IrO8TaTi2 in #47 was studied in PBEsol, where its near-Fermi-level density of states (DOS, window half-width ≈ 0.4 eV) equals 0.325 states/eV per atom. Within PBEsol, calcite-type indium orthoborate (biaxially strained by -4.5% in the (10-10) plane) is found to have a me* of 0.45 m₀.